Computed values

Compound & Symmetry & Theory & Remark & E_f [eV atom⁻¹] \\
\hline
ScGa3O6 & Cm & PBE & doubtful: it includes the strain energy of another functional's geometry & -2.15 \\